* (100)-oriented Co2Si surface (space group Pnma), outermost layer Co, subsurface Co and Si: r2SCAN work function φ 4.43 eV